1. AsBiSe2Te, ultrathin sheet: HSE06@PBE calculated energy gap 1.1 eV
2. NiS [Fm-3m, #225], [111] axis strained uniaxially by +3%: DFT-PBE maximum local spin moment 0.375 Bohr magnetons, strain energy per atom 3.221 meV atom⁻¹, σ_uniaxial (tensile > 0) 2.645 GPa [measured: unstrained NiS (P63/mmc): ordered moment = 1.5 μB (for Ni, just below the first-order magnetic transition)]
3. CuO [P42/mmc, #131], at the lattice parameters of AgO: PET-OMAD-S (machine-learned potential) lowest zone-center optical phonon frequency (negative if imaginary) 122.5 cm-1
4. TiSiC2 [P3m1], +1% biaxial strain in the (0001) plane: PW91 calculated energy gap 1.1 eV
5. O6Pb2TiZr [P4/mmm, #123]: DFT-r2SCAN ΔHf -2.6 eV/atom
6. ordered Mg0.875Zn0.125O [P2/m, #10]: HSE06@PBE calculated direct band gap 5.475 eV
7. LiS2Sb [C2/c, #15], -1% equibiaxial strain in (100): DFT-PBEsol strain energy per atom 1.157 meV atom⁻¹, average in-plane stress (σxx + σyy)/2 (tensile > 0) -0.917 GPa
8. BiO6Sr2Ta [R-3, #148]: DFT (LDA) harmonic mean of the directional hole effective masses 0.464 m_0
9. Co3Fe2 [I4/mmm, #139]: WC (remark: doubtful) DOS spin polarization near EF -50.56 %
10. ErCr6Ge6 [P6/mmm]: DFT-PBE V/N 14 A^3/atom
11. NbS2, ultrathin sheet, biaxial strain ε∥ = +3%: DFT-PBEsol electron work function 5.4 eV
12. ordered CdS0.5Se0.5 [P3m1, #156]: DFT-PBEsol crystallographic density Dx 5.263 g/cm³, avg. NN distance rNN 2.567 angstrom, a-axis lattice constant 4.215 angstrom, length of lattice vector c 20.67 angstrom, mean bond length between the Cd site and its 4 nearest neighbours 2.583 angstrom
13. Zr6CoAlSb [P-62m]: DFT-PBEsol crystallographic density Dx 6.930 g/cm³, avg. NN distance rNN 2.756 angstrom, a-axis lattice constant 7.840 angstrom, length of lattice vector c 6.797 angstrom
14. BiKLi6O6 [R-3m, #166], +1.5% strain along the [1-100] axis, no transverse cell relaxation: DFT-PBE (remark: doubtful) harmonic mean of the directional hole effective masses 1.762 m_0
15. CGe2Te6 [C222, #21]: MACE-MPA-0 (machine-learned potential) V/N 41 A^3/atom
16. Ag5In3O4 [Cmmm, #65]: DFT-PBE ΔHf -0.5 eV/atom